First-principles data

compound & symmetry & case & theory & remark & result \\
\hline
CuAsSe$_4$ & C2/m & +5.4% shear strain between [100] and [010] & HSE06 & - & calculated band gap 0.00 eV \\
HfMnRhFe & P4$_2$22 & - & mBEEF & doubtful: it includes the strain energy of another functional's geometry & formation energy -0.38 eV per atom \\
Ba3As2O8 & R-3m & - & TASK & - & hole mass (harmonic mean over directions) 2.515 m_e \\
TiSn3S5Te3 & P3m1 & - & r²SCAN+D3(BJ) & - & calculated band gap 0.00 eV \\